r2SCAN+rVV10 gives monoclinic ZrO2(110) covered by RbHoSe2(10-14) a work of separation W_sep of 0.72 J m-2, a minimum atom–atom distance between film and substrate of 2.20 Å and an interface dipole of 0.14 eV.
r2SCAN+rVV10 predicts that AlGaAs2(100) [zincblende (110)] covered by Co2FeAl(110) (remark: this method failed a lab check: work of separation) has a work of separation W_sep of 2.48 J m-2.
r2SCAN+rVV10 predicts that CoF2(110) covered by ScAlN2(110) [wurtzite (10-10)] has a work of separation W_sep of 1.63 J m-2, a minimum atom–atom distance between film and substrate of 1.80 Å and an interface dipole of -1.21 eV.
r2SCAN+rVV10 gives RuAl(110) on LaOCl(001) (matlockite structure) (remark: this method failed a lab check: a work of adhesion's change between two substrates) a work of separation W_sep of 0.56 J m-2, a work of adhesion (capped at twice the metal surface energy) of 0.56 J m-2 and a θc of 142 °.